Simulation summary

Compound, Space group, Case, Functional, Remark, Result
LiCu3Al4Te8, P-4, "light: 520, lifetime: 1, gap: HSE06, bands: semilocal", "a photovoltaic cell's simulation (drift-diffusion, with HSE06's gap and AMSET on r2SCAN's bands)", -, power conversion efficiency under 520 nm laser illumination 59.3 %; PV cell open circuit voltage under laser light (λ = 520 nm) 1.75 V; I_sc per watt of incident laser power at 520 nm 391 mA/W; FF under 520 nm laser irradiation 87 %
AgAl3As2Se2, P-4m2, "light: 520, lifetime: 1, gap: HSE06, bands: semilocal", "a photovoltaic cell's simulation (drift-diffusion, with HSE06's gap and AMSET on r2SCAN's bands)", -, power conversion efficiency under 520 nm laser illumination 50.1 %; PV cell open circuit voltage under laser light (λ = 520 nm) 1.55 V; I_sc per watt of incident laser power at 520 nm 395 mA/W; FF under 520 nm laser irradiation 82 %
MgSb2S4, Pbam, -, "a photovoltaic cell's simulation (drift-diffusion, with HSE06's gap and AMSET on r2SCAN's bands)", -, power conversion efficiency under 520 nm laser illumination 2.4 %; FF under 520 nm laser irradiation 57 %; I_sc per watt of incident laser power at 520 nm 36 mA/W; PV cell open circuit voltage under laser light (λ = 520 nm) 1.20 V
K3BiTe3, P2_13, "light: 520, lifetime: 1, gap: HSE06, bands: semilocal", "a photovoltaic cell's simulation (drift-diffusion, with HSE06's gap and AMSET on r2SCAN's bands)", -, power conversion efficiency under 520 nm laser illumination 37.7 %; PV cell open circuit voltage under laser light (λ = 520 nm) 1.20 V; I_sc per watt of incident laser power at 520 nm 379 mA/W; FF under 520 nm laser irradiation 83 %
Bi2Mg10Te7, Imm2, "light: 520, lifetime: 1, gap: G0W0, bands: semilocal", "a photovoltaic cell's simulation (drift-diffusion, with G0W0's gap and AMSET on r2SCAN's bands)", -, power conversion efficiency under 520 nm laser illumination 0.00 %
Cs3YBi2Se6, C2/m, "light: 520, lifetime: 1, gap: HSE06, bands: semilocal", "a photovoltaic cell's simulation (drift-diffusion, with HSE06's gap and AMSET on r2SCAN's bands)", -, power conversion efficiency under 520 nm laser illumination 41.2 %; PV cell open circuit voltage under laser light (λ = 520 nm) 1.34 V; I_sc per watt of incident laser power at 520 nm 368 mA/W; FF under 520 nm laser irradiation 83 %
ZnGa2SnN4, Pc, -, "a photovoltaic cell's simulation (drift-diffusion, with HSE06's gap and AMSET on r2SCAN's bands)", -, power conversion efficiency under 520 nm laser illumination 61.3 %; FF under 520 nm laser irradiation 88 %; I_sc per watt of incident laser power at 520 nm 409 mA/W; PV cell open circuit voltage under laser light (λ = 520 nm) 1.70 V
ordered In0.25Ga0.75N, P6_3mc, -, "a photovoltaic cell's simulation (drift-diffusion, with HSE06's gap and AMSET on r2SCAN's bands)", -, power conversion efficiency under 520 nm laser illumination 61.2 %; FF under 520 nm laser irradiation 86 %; I_sc per watt of incident laser power at 520 nm 386 mA/W; PV cell open circuit voltage under laser light (λ = 520 nm) 1.84 V
CsBiSe2, C2/c, "light: 520, lifetime: 1, gap: HSE06, bands: semilocal", "a photovoltaic cell's simulation (drift-diffusion, with HSE06's gap and AMSET on r2SCAN's bands)", -, power conversion efficiency under 520 nm laser illumination 38.7 %; PV cell open circuit voltage under laser light (λ = 520 nm) 1.39 V; I_sc per watt of incident laser power at 520 nm 368 mA/W; FF under 520 nm laser irradiation 76 %
LiCu5Al6Te12, C2, "light: 520, lifetime: 1, gap: HSE06, bands: semilocal, shift: 0.12", "a photovoltaic cell's simulation (drift-diffusion from r2SCAN and HSE06, with an input set by hand)", with an input set by hand, power conversion efficiency under 520 nm laser illumination 53.0 %; PV cell open circuit voltage under laser light (λ = 520 nm) 1.80 V; I_sc per watt of incident laser power at 520 nm 363 mA/W; FF under 520 nm laser irradiation 81 %